Compound & System & Theory & Transition-state volume per cation [Å³] & c/a ratio at the transition state & Computed band gap (at the transition state) [eV] \\
\hline
Li and Ga co-doped wurtzite ZnO (25% and 25% of cation sites, respectively) & fully relaxed, one Zn24Li12Ga12O48 SQS, lowest unconstrained polarization switching pathway found for 48 f.u. & r2SCAN+rVV10 & 22.84 & 1.594 & 1.0 \\